DFT results

| Compound | Space group | Theory | Calculated band gap E_g [eV] |
|---|---|---|---|
| monoclinic Ca5MnP4 | Cm | hybrid DFT (HSE06) | 2.0 |